Simulation summary

PET-MAD-S 1.6+D3(BJ) (machine-learned potential) predicts that AlBNP (No. 187) (remark: without LO-TO splitting) has a top optical phonon of 1032 cm-1.

DFT-PBEsol predicts that platinum silicide (No. 198) (remark: without LO-TO splitting) has a top optical phonon of 318 cm-1.

MACE-MPA-0 (machine-learned potential) gives Hf5CAs4 (No. 166) (remark: without LO-TO splitting) a top optical phonon of 375 cm-1.

DFT-PBEsol gives theta-tantalum nitride (No. 187) (biaxial ε_∥ = +0.5%, (0001) plane) (remark: without LO-TO splitting) a top optical phonon of 547 cm-1.

MACE-MPA-0 (machine-learned potential) predicts that BAlSb2 (P-4m2) (remark: without LO-TO splitting) has a top optical phonon of 408 cm-1.

DFT (LDA) gives GaBC (No. 187) (remark: doubtful: it relaxed to a cell whose proportions differ from the given one's by over 8%; without LO-TO splitting) a top optical phonon of 1133 cm-1.

SevenNet-0 (machine-learned potential) gives HfZr4S10 (No. 87) (remark: without LO-TO splitting) a top optical phonon of 313 cm-1.

PET-MAD-S 1.6+D3(BJ) (machine-learned potential) gives silver nitrite (No. 44) (ε_[100] = -1.2%, uniaxial) (remark: without LO-TO splitting) a top optical phonon of 1291 cm-1.